DFT results

Calculations on orthorhombic Pd₂Ac (Cmcm, #63) with r2SCAN meta-GGA yield a calculated band gap of 0.00 eV.